| Formula | Symmetry | Case | Theory | Remark | Result |
|---|---|---|---|---|---|
| Nb3WS8 | Cm | Ta substituting for Nb (site 3 of 3), 1 in 12 | SG4 | - | N(E) within ~0.4 eV of E$_F$ 0.544 states/eV per atom |
| Cs2VF4 | I4/mmm | (100) surface, 4.2 Å film | DFT (PBEsol) | not the ground state | surface energy γ 0.33 J/m² |
| Ag6SiSO8 | I41/amd | Na substituting for Ag (5-fold site), 1 in 12 | DFT (PBEsol) | - | energy of substitution -2.59 eV |
| Na$_2$Sb$_2$Se$_3$S | Pm | - | PBEsol+D3 | doubtful: it includes the strain energy of another functional's geometry | mixing enthalpy with respect to R$\bar{3}$m NaSbSe$_2$ and R$\bar{3}$m NaSbS$_2$ 14.73 meV atom⁻¹ |
| TiVO3 | R3c | neutral O vacancy, 40-atom cell | DFT (PBEsol) | - | total magnetic moment per cell 0.000 Bohr magnetons; maximum spin magnetic moment on a single atom 1.433 Bohr magnetons |
| Ti3Ta2NbRu6 | P4mm | - | WC | - | N(E) within ~0.4 eV of E$_F$ 1.073 states/eV per atom |
| Ba$_2$YB$_2$O$_6$Cl | P2$_1$/m | Sr atom occupying an Y lattice site, 1-in-4 replacement | r²SCAN+D3(BJ) | - | total magnetic moment per cell 0.999 Bohr magnetons; maximum spin magnetic moment on a single atom 0.067 Bohr magnetons |
| Sr$_3$IrN$_3$ | P6$_3$/m | C atom occupying a N lattice site, 1-in-12 replacement | DFT-LDA | - | N(E) within ~0.4 eV of E$_F$ 0.604 states/eV per atom |
| BaCuSi | P2$_1$3 | Cs atom occupying a Ba lattice site, 1-in-8 replacement | SevenNet-l3i5 (machine-learned potential) | - | energy of substitution 1.65 eV |
| CoNiCu | P4/nmm | - | DFT (PBEsol) | - | N(E) within ~0.2 eV of E$_F$ 0.884 states/eV per atom; spin polarisation near the Fermi level -62.17 %; G$_H$ 89.70 GPa; modulus of elasticity (Hill average) 235.6 GPa; C11 365.2 GPa; C12 88.97 GPa |
| Co4V2Si3Ge | Amm2 | - | DFT (r2SCAN) | - | volume 12.9 Å^3/atom |
| Nb$_4$AgSnC$_2$ | P$\bar{6}$m2 | neutral Ag on the Sn site, pure-element reservoirs, 32-atom supercell | DFT (r2SCAN) | - | formation enthalpy -0.01 eV |
| LaRuPd$_2$Al$_4$ | R$\bar{3}$m | neutral Al self-interstitial, pure-element reservoirs, 32-atom supercell | optB88-vdW | doubtful: it includes the strain energy of another functional's geometry | formation enthalpy 0.85 eV |
| LuScO3 | Pnma | (001) surface, 10.6 Å film | r²SCAN+rVV10 | - | ionisation energy 5.96 eV |
| Ta$_2$RhNi$_8$ | P$\bar{1}$ | - | hybrid DFT (HSE06) | doubtful: the average over energy may be far from the value at the Fermi level itself, and can even change the other way | N(E) within ~0.4 eV of E$_F$ 0.587 states/eV per atom |
| Sn5Ge7 | P3 | In substituting for Sn (next to 1 Ge and 3 Sn), 1 in 15 | hybrid DFT (HSE06) | - | N(E) within ~0.4 eV of E$_F$ 0.110 states/eV per atom |